Calculated properties

MACE-MPA-0 (machine-learned potential) gives orthorhombic ordered Ge0.25Si0.75O2 in No. 71 (at 2 GPa) (remark: without LO-TO splitting) an ω_max(Γ) of 905 1/cm. PBE gives rock-salt HfC in Fm-3m (remark: without LO-TO splitting) an ω_max(Γ) of 427 1/cm.